Computed values

We ran r2SCAN+D3(BJ) on substitutional Cl on the Se site (ClSe) in ordered GaSe0.5S0.5 (space group No. 160) (on 1 of 7 sublattice sites) (remark: doubtful: the moment doesn't fit the electron count, so bands are partly filled on this k-mesh) and found that its calculated largest energy gap near the Fermi level is 1.619 eV and its calculated energy separation between the highest filled and lowest empty states is 0.000 eV.
We ran DFT-HSE06 on ordered Mg1.5Cd0.5SnO4 (space group No. 12) and found that its calculated largest energy gap near the Fermi level is 3.040 eV and its calculated energy separation between the highest filled and lowest empty states is 3.040 eV.
We ran DFT-HSE06 on a neutral Sb-on-P antisite (SbP) (site 2 of 2) in Ga7P2As2Sb3 (space group No. 8) (28-atom supercell) and found that its calculated largest energy gap near the Fermi level is 0.722 eV and its calculated energy separation between the highest filled and lowest empty states is 0.722 eV.
We ran DFT-HSE06 on substitutional Bi on the Ti site (BiTi) (site 1 of 2) in ordered Hf0.4Zr0.2Ti0.4S2 (space group No. 156) (on 1 of 6 sublattice sites) and found that its calculated largest energy gap near the Fermi level is 0.209 eV and its calculated energy separation between the highest filled and lowest empty states is 0.000 eV.
We ran DFT-HSE06 on Cu substituting for Ge (site 3 of 3) in CaGe2O5 (space group P-1) (1 in 8) and found that its calculated largest energy gap near the Fermi level is 2.159 eV, its calculated energy separation between the highest filled and lowest empty states is 1.616 eV, its total spin magnetic moment of the cell is 3 μB and its max. atomic spin moment m_s is 1.010 μB.
We ran B1WC on a neutral O-site vacancy (VO) (1-fold site) in natisite-type TiNa2GeO5 (36-atom supercell) and found that its calculated largest energy gap near the Fermi level is 2.908 eV and its calculated energy separation between the highest filled and lowest empty states is 2.025 eV.
When ordered Cd0.875Hg0.125Se (space group No. 156) is calculated with PBE0, the calculated largest energy gap near the Fermi level is 1.767 eV and the calculated energy separation between the highest filled and lowest empty states is 1.767 eV.
We ran DD-r2SCANH on substitutional Al on the Zn site (AlZn) (3-fold site) in WZn2MgO6 (space group No. 146) (on 1 of 8 sublattice sites) and found that its calculated largest energy gap near the Fermi level is 3.653 eV, its calculated energy separation between the highest filled and lowest empty states is 0.688 eV, its total spin magnetic moment of the cell is 1 μB and its max. atomic spin moment m_s is 0.184 μB.
When substitutional S on the O site (SO) (site 3 of 3) in Lu4Ca3O9 (space group No. 146) (with 11.1% sulfur) is calculated with DFT-r2SCAN, the calculated largest energy gap near the Fermi level is 3.978 eV and the calculated energy separation between the highest filled and lowest empty states is 3.978 eV.
We ran DFT-HSE06 on substitutional Ni on the Cd site (NiCd) in orthorhombic CdP2 (on 1 of 8 sublattice sites) and found that its calculated largest energy gap near the Fermi level is 0.889 eV and its calculated energy separation between the highest filled and lowest empty states is 0.733 eV. Measurements on undoped CdP2 (phase not stated) find a band gap of 1.93 eV (approximate).
When substitutional As on the Se site (AsSe) in ordered Sb2Se0.5Te2.5 (space group No. 160) (on 1 of 4 sublattice sites) is calculated with r2SCAN+D4, the calculated largest energy gap near the Fermi level is 0.216 eV and the calculated energy separation between the highest filled and lowest empty states is 0.000 eV.
We ran DFT-HSE06 on a neutral Cd-site vacancy (VCd) in CdBeSe2 (space group No. 115) (32-atom supercell) and found that its calculated largest energy gap near the Fermi level is 1.693 eV, its calculated energy separation between the highest filled and lowest empty states is 0.557 eV, its total spin magnetic moment of the cell is 1.998 μB and its max. atomic spin moment m_s is 0.270 μB.